Within r2SCAN+rVV10, YPd5Sn (Pnma) is found to have a ΔH<sub>f</sub> of -0.63 eV atom⁻¹.